## CuRu4Nb3 (space group No. 139), (100) face, 8.8-Å-thick slab
DFT-r2SCAN results
E_surf: 2.5 J/m²

## NbSn2 (space group I4/mcm), (101) surface, 10.8 Å film
PET-OMat-S (machine-learned potential) results
E_surf: 1.0 J/m²

## Y2SrS3 (space group No. 164), (11-20) face, 4.0-Å-thick slab
DFT-r2SCAN results
E_surf: 1.0 J/m²

## ZnNiIrBa (space group No. 160), (11-20) face, 6.4-Å-thick slab
DFT-PBEsol results
remark: doubtful: the cells may differ in a second way, such as a distortion that only some of them made, so their differences needn't come from the stated change
E_surf: 1.1 J/m²